When SrBa2P2O8 (R-3m, no. 166) is calculated with DFT (PBEsol), the energy of formation is -3.01 eV per atom.